We ran LDA on TeSnO4 (space group P213, cubic) and found that its electron effective mass m* is 0.94 m_e.